Calculated properties

low-density amorphous InGaZnO4 (5.53 g/cm³), In atom (bonded to 5 O; 3.46 Å from the defect) at an O vacancy holding one H (charge -1; as H on metal; the missing O was bonded to 1 In and 2 Ga; nearest metals Ga at 1.6 Å, In at 2.1 Å, Ga at 2.5 Å, Zn at 3.4 Å and In at 3.5 Å)
functional: r2SCAN
remark: such values missed their lab check, which had only other elements; a learned potential made the glass; metals trap two of the electrons, and in HSE06 such forms are almost never as stable as charge +1; includes a lasting rearrangement of the glass
¹¹⁵In NQCC (C_Q): 278 MHz
asymmetry parameter η of the electric field gradient tensor: 0.45